DFT results

Compound  Symmetry  Functional  Formation energy [eV per atom]
monoclinic SnTi2CaSrO8  Cm  HSE06 hybrid DFT  -2.87